compound & symmetry & system & method & remark & result \\
\hline
Mo(110)/BCC Ta(110) coincidence interface doped with Pt & - & substitution at the Mo site under greatest compression, one solute per 0.63 nm², 9:8 surface-cell ratio, relative rotation 19.5°, Ta under 1.1% and 1.1% strain & DFT (r2SCAN) & not checked against measurements; an idealized interface, with no sites tried inside the Ta; an atom of the conductor has entered the other material & segregation energy relative to a substitutional site in bulk Mo (negative = favorable segregation) 0.22 eV \\
the reaction SiCl4* → SiCl3* + Cl* on Ru/Si-terminated CsCl-type RuSi(110) precovered with 6.2 Cl per nm² & - & 0.97 nm² cell & rev-vdW-DF2 & this method missed its lab check on clean surfaces' barriers; the search may have missed a lower arrangement of the layer; DFT didn't follow the whole path; the clean surface's value is doubtful & transition-state energy relative to that on the clean surface, both referenced to the gas phase 1.05 eV \\
TiSi2 & Cmcm & Sb migration by the vacancy mechanism, on Si's site, paired with a vacancy of Si, axes a < c < b & optB86b-vdW on r2SCAN geometries & not checked against measurements; activation energies built on it missed their lab check & in-plane migration barrier, (010) plane 1.07 eV; upper bound on the migration barrier for three-dimensional diffusion 2.55 eV; highest transition-state energy among the impurity hops, referenced to the ground-state impurity–vacancy complex 0.70 eV \\
aqueous-phase Si–N bond scission via acidic hydrolysis with H₃O⁺ at the SiF₂-NH site of a SiF₂NH(SiH₂NH)₃ ring cluster representing silicon nitride & - & 3 additional explicit water molecules, 1 M etchant, associative mechanism & ωB97M-V/SMD//B3LYP-D4 & this method missed its lab check; ωB97M-V's Si-N barriers are far below those from measured etch rates & overall free-energy barrier ΔG‡ (25 °C, largest climb from the reactants or any earlier minimum) 52.9 kJ mol⁻¹; decadic logarithm of the Eyring–Polanyi rate per bond in s⁻¹ at 25 °C with etchant at 1 mol dm⁻³ 3.5; dilute-limit log k at 25 °C (k = second-order Eyring rate constant per bond in M⁻¹ s⁻¹) 3.5 \\
alpha-quartz SiO₂ & - & defect pair of the H interstitial and a substitutional Mg impurity at the Si site, lowest-energy configuration for each charge state & hybrid DFT (HSE06) & not checked against measurements & lowest principal value of the elastic dipole tensor for q = -1, EF = E_VBM (positive = expansive) 0.0 eV; middle eigenvalue of the elastic dipole tensor, charge state -1, EF at the valence band maximum (positive for lattice expansion) 1.9 eV; largest eigenvalue of the defect force-dipole tensor at charge -1, with the Fermi level at the valence band edge (positive when the defect expands the lattice) 9.1 eV \\
TiAl & P4/mmm, #123 & substrate-free layer, 3.01 nm thick, parallel to the (111) plane, slab of 13 atomic layers, T = 300 K, current in the [11-2] direction, Miller indices based on the 4-atom cell & PBEsol on rescaled r2SCAN geometries & not checked against measurements; functionals differ widely on its moments & ballistic-limit G/W 19.3 G₀/nm; area-normalized ballistic conductance 0.500 ×10¹⁵ S/m²; (G_bal/A)/(G_bal/A)_bulk 0.595; CRTA conductivity divided by the bulk value at identical τ 0.367; G↑/(G↑ + G↓) in the ballistic limit (↑ = majority spin) 52 % \\
reaction of CH₃C(O)OOH with SiF₃(Si(GeH₃)₃) in water to give CH₃COOH and SiF₃(OSi(GeH₃)₃) & - & in pure water, 1 M undissociated molecules, continuum solvation only & LC-ωPBE-D3(BJ)/SMD//B3LYP-D4 & checked against only a few measurements & reaction free energy at 25 °C -494.0 kJ mol⁻¹ \\
non-crystalline In–Ga–Zn oxide with [In]:[Ga]:[Zn] = 1:4:1 & - & Zn atom (bonded to 4 O at 1.88 to 2.11 Å), sample 8, generated by quenching, no defect introduced & DFT (r2SCAN) & such values missed their lab check; a learned potential made the glass; the sign means little, as η is near 1 & QCC C_Q for Zn-67 20.1 MHz; asymmetry parameter of the nuclear quadrupole interaction 0.91 \\